First-principles data

* TiCrO<sub>3</sub> (R3c): HSE06 hybrid DFT formation energy -2.70 eV/atom
* Eu<sub>2</sub>GeS<sub>4</sub> (Ama2): DFT (PBE) density 4.78 g/cm³, cohesive energy 4.23 eV/atom [experimental value: Eu2GeS4 (monoclinic): density = 4.89 g/cm³ (calculated from X-ray cell)]
* CdNaP (Pnma): HSE06 hybrid DFT volume 21.0 Å³/atom
* ZrCaGeO<sub>5</sub> (P-1): the RPA on formation and cohesion (on PBEsol's orbitals) cohesive energy by the RPA 5.84 eV per atom
* FeCuGe<sub>2</sub>O<sub>6</sub> (C2/c): r2SCAN meta-GGA volume 11.5 Å³/atom
* ZnBa<sub>2</sub>As<sub>2</sub> (Ibam): HSE06 hybrid DFT magnetic moment 0.00 μB/atom
* K<sub>3</sub>BAs<sub>2</sub> (C2/c): r2SCAN+rVV10 formation energy -0.50 eV/atom
* AgLi<sub>2</sub>O<sub>2</sub> (C2/m), bands: r2scan: r2SCAN meta-GGA width of the frontier d band 1.09 eV, strongest hopping in the frontier d bands 0.097 eV, dimensions in which the strong hoppings join the ions 2, spread of the frontier d orbitals' levels 0.00 eV
* CrNaCsO<sub>4</sub> (P6<sub>3</sub>): r2SCAN+rVV10 volume 19.4 Å³/atom
* S (R-3): HSE06 hybrid DFT calculated band gap 2.93 eV [experimental value: S (Fddd): band gap = 2.6 eV (300 K)]
* BeP<sub>2</sub>O<sub>6</sub> (P4<sub>3</sub>2<sub>1</sub>2): r2SCAN meta-GGA formation energy -2.48 eV/atom
* Bi2OS2 (P4/nmm): r2SCAN+D4 volume 21.8 Å³/atom